Formula; Space group; System; Method; Remark; Result
bixbyite In2O3; Ia-3; vacancy-N pair (V_O–N_O), overall spin moment 1 μB when the defect charge is +2, 0 μB when it is +1, metastable arrangement when it is +2; DD-r2SCAN + one-dimensional multiphonon theory with HSE06 coupling; "one charge is never the lowest (negative U); other routes probably dominate; such values missed their lab check badly, and real capture can be far faster"; direct multiphonon-emission cross section for conduction-band electron capture at 300 K, q = +2 5.8e-17 cm²
monoclinic ZnGaInO4; P2/m; Zn-W pair (Zn_Ga–W_In), cation-ordered structure, In site coordinated by 6 O, average distance 2.19 Å, total magnetic moment 1 μB for q = +1 and 2 μB for q = 0, metastable configuration for q = +1; DD-r2SCAN + one-dimensional multiphonon theory with HSE06 coupling; "other routes probably dominate; such values missed their lab check badly, and real capture can be far faster"; direct multiphonon-emission cross section for conduction-band electron capture at 300 K, q = +1 8.5e-15 cm²
GaN; -; Li-Al pair (Li_Ga–Al_Ga), net spin moment: 1 μB for charge -1, 0 μB for charge -2; HSE06 + one-dimensional multiphonon theory; "the carrier changes its orbital on the way; from an extrapolated curve; other routes probably dominate; such values missed their lab check badly, and real capture can be far faster"; "σp(T = 300 K) for direct multiphonon capture of a hole at a defect of charge -2 1.6e-16 cm²; σp(T = 150 K) for direct multiphonon capture of a hole at a defect of charge -2 2.1e-16 cm²; σp(T = 450 K) for direct multiphonon capture of a hole at a defect of charge -2 1.7e-16 cm²; nonradiative hole capture coefficient at 300 K, direct multiphonon emission, for a centre initially in charge state -2 1.6e-09 cm³/s; activation energy of the hole capture cross section near 300 K for charge state -2 0.00 eV"
rutile TiO2; P42/mnm; Mo on Ti's site, net spin 0 μB at charge +2 and 1 μB at charge +1; r2SCAN + one-dimensional multiphonon theory with HSE06 coupling; "depends on the cell's size; from an extrapolated curve; other routes probably dominate; such values missed their lab check badly, and real capture can be far faster"; direct multiphonon-emission cross section for conduction-band electron capture at 300 K, q = +2 4.1e-16 cm²
GaAs; -; vacancy-Zn pair (V_As–Zn_Ga), net spin moment: 0 μB for charge +2, 1 μB for charge +1; HSE06 + one-dimensional multiphonon theory; "one charge is never the lowest (negative U); such values missed their lab check badly, and real capture can be far faster"; "σp(T = 300 K) for direct multiphonon capture of a hole at a defect of charge +1 6.7e-16 cm²; σp(T = 150 K) for direct multiphonon capture of a hole at a defect of charge +1 5.4e-16 cm²; σp(T = 450 K) for direct multiphonon capture of a hole at a defect of charge +1 6.6e-16 cm²; nonradiative hole capture coefficient at 300 K, direct multiphonon emission, for a centre initially in charge state +1 1e-08 cm³/s; activation energy of the hole capture cross section near 300 K for charge state +1 0.00 eV"
monoclinic Ga2O3; -; vacancy-Zr pair (V_Ga–Zr_Ga), at Ga sites with 4 O neighbors (average 1.84 Å) and 4 O neighbors (average 1.84 Å), spin moment 2 μB in the 0 charge state and 1 μB in the -1 charge state; HISS + one-dimensional multiphonon theory with HSE06 coupling; "it has rearranged away from the named sites; one charge is never the lowest (negative U); the host also self-traps holes; from an extrapolated curve; other routes probably dominate; such values missed their lab check badly, and real capture can be far faster"; σp(T = 300 K) for direct multiphonon capture of a hole at a defect of charge -1 1.4e-16 cm²
4H-SiC; P6_3mc; Mg-C pair (Mg_Si–C_Si), kk configuration on Si sites, total magnetic moment 1 μ_B for q = -1 and 0 μ_B for q = -2; DD-r2SCAN + one-dimensional multiphonon theory with HSE06 coupling; "other routes probably dominate; such values missed their lab check badly, and real capture can be far faster"; direct multiphonon-emission cross section for conduction-band electron capture at 300 K, q = -1 7.8e-23 cm²
m-ZrO2; -; N interstitial defect (N_i), net spin moment: 0 μB for charge -1, 1 μB for charge -2; HISS + one-dimensional multiphonon theory with HSE06 coupling; "a lower electronic state was found; one charge is never the lowest (negative U); one vibration describes it poorly; the carrier changes its orbital on the way; the host also self-traps holes; other routes probably dominate; such values missed their lab check badly, and real capture can be far faster"; σp(T = 300 K) for direct multiphonon capture of a hole at a defect of charge -2 1.1e-23 cm²
monoclinic HfO2; -; vacancy-Si pair (V_O–Si_Hf), O site with 3 Hf ligands, mean bond length 2.08 Å, net spin moment 1 μB when the charge is -1 and 0 μB when it is -2; HISS + one-dimensional multiphonon theory with HSE06 coupling; such values missed their lab check badly, and real capture can be far faster; direct multiphonon-emission cross section for conduction-band electron capture at 300 K, q = -1 1.9e-17 cm²
alpha-quartz SiO2; -; H-P pair (H_i–P_Si), overall spin moment 1 μB when the defect charge is +1, 0 μB when it is 0, metastable arrangement when it is +1; DD-r2SCAN + one-dimensional multiphonon theory with HSE06 coupling; "one charge is never the lowest (negative U); one vibration describes it poorly; from an extrapolated curve; such values missed their lab check badly, and real capture can be far faster"; σp(T = 300 K) for direct multiphonon capture of a hole at a defect of charge 0 1.2e-17 cm²
rutile GeO2; P42/mnm; Mn on Ge's site, net spin 3 μB at charge 0 and 4 μB at charge -1; DD-r2SCAN + one-dimensional multiphonon theory with HSE06 coupling; such values missed their lab check badly, and real capture can be far faster; direct multiphonon-emission cross section for conduction-band electron capture at 300 K, q = 0 2.9e-17 cm²
beta-Si3N4; P63/m; P on Si's site next to P on Si's site, net spin 1 μB at charge +1 and 0 μB at charge 0, in a metastable form at charge +1; HISS + one-dimensional multiphonon theory with HSE06 coupling; "it has rearranged away from the named sites; one charge is never the lowest (negative U); from an extrapolated curve; other routes probably dominate; depends on where the coupling is taken; such values missed their lab check badly, and real capture can be far faster"; direct multiphonon-emission cross section for conduction-band electron capture at 300 K, q = +1 4.4e-22 cm²
Si; -; Na-C pair (Na_i–C_Si), net spin moment: 1 μB for charge 0, 0 μB for charge -1; r2SCAN + one-dimensional multiphonon theory with HSE06 coupling; "one charge is never the lowest (negative U); the pair isn't bound at some charges; such values missed their lab check badly, and real capture can be far faster"; direct multiphonon-emission cross section for conduction-band electron capture at 300 K, q = 0 1.5e-14 cm²
ZnO; -; vacancy-Ga pair (V_O–Ga_Zn), overall spin moment 0 μB when the defect charge is +3, 1 μB when it is +2, metastable arrangement when it is +3; HSE06 + one-dimensional multiphonon theory; "one charge is never the lowest (negative U); the pair isn't bound at some charges; from an extrapolated curve; near or past the s-wave limit, so it only shows fast capture; such values missed their lab check badly, and real capture can be far faster"; "direct multiphonon-emission cross section for conduction-band electron capture at 300 K, q = +3 1.2e-11 cm²; direct multiphonon-emission cross section for conduction-band electron capture at 150 K, q = +3 2e-11 cm²; direct multiphonon-emission cross section for conduction-band electron capture at 450 K, q = +3 8.5e-12 cm²; direct multiphonon electron capture coefficient at 300 K for the defect in charge state +3 0.00029 cm³/s; local Arrhenius activation energy of the electron-capture cross-section σn at about 300 K, trap charge +3 before capture -0.02 eV"
fluorite CaF2; -; F-site vacancy (V_F), net spin moment: 1 μB for charge 0, 0 μB for charge -1; HISS + one-dimensional multiphonon theory with HSE06 coupling; "near or past the s-wave limit, so it only shows fast capture; such values missed their lab check badly, and real capture can be far faster"; direct multiphonon-emission cross section for conduction-band electron capture at 300 K, q = 0 8.4e-14 cm²
h-BN; P6_3/mmc; B-on-N antisite defect (B_N), net spin moment: 1 μB for charge -1, 0 μB for charge -2; r2SCAN + one-dimensional multiphonon theory with HSE06 coupling; "one vibration describes it poorly; the repulsion is overstated; such values missed their lab check badly, and real capture can be far faster"; direct multiphonon-emission cross section for conduction-band electron capture at 300 K, q = -1 2.6e-19 cm²